DFT results

CaVF6 (C2/m) by r²SCAN+U => energy above hull (E$_{hull}$) 0.0 meV per atom, density 2.65 g/cm^3
monoclinic CaPTe$_3$ (P2$_1$/c) by HSE06 => calculated direct band gap 1.93 eV, calculated band gap with SOC 1.75 eV, calculated direct band gap with SOC 1.92 eV
monoclinic Cu$_2$BiSe$_3$ (C2/m) by r²SCAN+rVV10 => real part of the relative permittivity at 633 nm 14, imaginary dielectric function ε$_2$(633 nm) 7.6
orthorhombic SnCa$_{11}$Sb$_9$ (Iba2) by r²SCAN+rVV10 => average Bader volume per Ca atom 15.4 Å³, average Bader volume per Sn atom 30.1 Å³, average Bader volume per Sb atom 46.9 Å³
monoclinic CuCa$_2$Si$_2$ (C2/m) by r2SCAN => reflectivity (450 nm) 46 %, reflectivity (550 nm) 43 %, reflectivity (633 nm) 41 %, reflectivity (650 nm) 40 %
monoclinic BiPd$_4$Mn (C2/m) by r2SCAN => first-neighbor distance r(Mn–Pd) 2.80 angstrom, first-neighbor distance r(Pd–Bi) 2.81 angstrom, NN Pd–Pd separation 2.82 angstrom
monoclinic BiLaK$_2$O$_4$ (P2/m) by r2SCAN => VB1–VB2 splitting 1.09 eV
NdRhSn (P-62m) by r2SCAN => EFG V$_{zz}$ (Sn) -8.16 ×10²¹ V/m², EFG asymmetry (Sn) 0.84